Compound & Space group & Case & Theory & Remark & Result \\
\hline
WVO$_4$ & Cmmm & - & DFT-PBE & - & density of states N(E) averaged over approximately E$_F$ ± 0.2 eV 0.442 states/eV per atom; spin polarization near the Fermi level 59.05 % \\
GaVSn2 & R3m & - & DFT-r2SCAN & - & density of states N(E) averaged over approximately E$_F$ ± 0.2 eV 0.798 states/eV per atom; avg. Fermi velocity v$_F$ 3.801 10⁵ m/s \\
Sn$_3$Ge$_2$Pb & Imm2 & - & revTPSS & - & density of states N(E) averaged over approximately E$_F$ ± 0.2 eV 0.113 states/eV per atom \\
Ga$_2$PSb & R3m & 2 GPa & DFT-PBEsol & doubtful & density of states N(E) averaged over approximately E$_F$ ± 0.2 eV 0.037 states/eV per atom \\
WMo & Cmmm & -1.6% strain applied along the [001] axis & LDA (VWN) & - & density of states N(E) averaged over approximately E$_F$ ± 0.2 eV 0.558 states/eV per atom; avg. Fermi velocity v$_F$ 7.583 10⁵ m/s \\
Be$_4$ReGa & F-43m & - & DFT-r2SCAN & - & density of states N(E) averaged over approximately E$_F$ ± 0.2 eV 0.513 states/eV per atom \\
Pb$_3$SiS & P3m1 & 2 GPa & DFT-PBE & - & density of states N(E) averaged over approximately E$_F$ ± 0.2 eV 0.532 states/eV per atom \\
BaPtSi3 & I4mm & -1.5% uniaxial strain along [001], other dimensions held & RPBE & - & density of states N(E) averaged over approximately E$_F$ ± 0.2 eV 0.361 states/eV per atom; strain energy E$_s$ 2.110 meV per atom; uniaxial stress (tension positive) -2.170 GPa \\
Ti$_2$NbGe$_6$ & C222 & - & DFT-PBEsol & - & density of states N(E) averaged over approximately E$_F$ ± 0.2 eV 0.342 states/eV per atom \\
MnFeCo3Ni3 & P4mm & - & AM05 & - & density of states N(E) averaged over approximately E$_F$ ± 0.2 eV 1.282 states/eV per atom; spin polarization near the Fermi level 4.03 %; largest local spin magnetic moment μ$_{spin}$ 2.579 μB \\
RuPtNi$_2$ & R-3m & - & DFT-PBE & - & density of states N(E) averaged over approximately E$_F$ ± 0.2 eV 1.321 states/eV per atom; avg. Fermi velocity v$_F$ 3.234 10⁵ m/s \\
PbSiGe$_2$ & Pmm2 & - & DFT-PBE & - & density of states N(E) averaged over approximately E$_F$ ± 0.2 eV 0.073 states/eV per atom \\